Calculated properties

CdHfO3 (space group C2/m) | HSEsol | calculated E_gap: 4.05 eV
InGa3O6 (space group Cm), +2.4% uniaxial strain along [001], other dimensions held | PET-OMat-S (machine-learned potential) | ΔE vs. the undeformed cell: 5.665 meV/atom | stress along the uniaxial loading direction (positive for tension): 6.221 GPa
o-hafnium oxide (space group Pca21) | PBE | calculated E_gap: 4.46 eV [experimental value: HfO2 (phase not stated): band gap 5.65 eV (300 K)]
KPd2As2 (space group P4/mmm) | PBE | min. optical phonon freq. at Γ (imag. as negative): 75.14 cm-1